SG4 run on La3PdPtGe2 [C2/c] (remark: doubtful: it includes the strain energy of another functional's geometry) finished: alloy formation enthalpy from the Immm parent compounds La3Pd2Ge2 and La3Pt2Ge2 = 0.221 meV atom⁻¹
MACE-MPA-0 (machine-learned potential) run on Ta3CN2 [P-6m2], O on the C site, 1 out of 8 finished: energy of substitution = -2.3 eV
HSE06 run on SrPtCuAl5(010) surface [Imm2], slab thickness = 7.3 Å (remark: doubtful: it includes the strain energy of another functional's geometry) finished: surface energy σ = 1.3 J m-2
r2SCAN run on Zr8Ti15VMo8 [I4mm] finished: average DOS within approximately ±0.4 eV of the Fermi level = 1.337 states/eV per atom
HSE06 run on Fe3Ir [Pmmn] (remark: doubtful: it includes the strain energy of another functional's geometry) finished: formation energy = 0.3 eV per atom
vdW-DF-C09 run on MoRuGe4(010) surface [P2_1/m], slab thickness = 7.0 Å (remark: doubtful: it includes the strain energy of another functional's geometry) finished: surface energy σ = 1.6 J m-2
r2SCAN run on Cu2GeTe3 [Cm], Pt substituting for Cu, 1 in 10 finished: cell parameter a = 7.339 Å, b-axis length = 12.69 Å, cell length c = 4.274 Å, ⟨d⟩ from the doped site to its 4 NNs = 2.586 Å, change in average atomic volume = 0.484 %
PBEsol+DMFT run on MgCrGaS4 [Imma], Br on the S site (next to 1 Cr, 2 Ga and 1 Mg), 1 out of 16 finished: long-time d-shell moment in the paramagnet (maximum over sites) = 3.924 Bohr magnetons, maximum instantaneous local moment of a d shell = 4.033 Bohr magnetons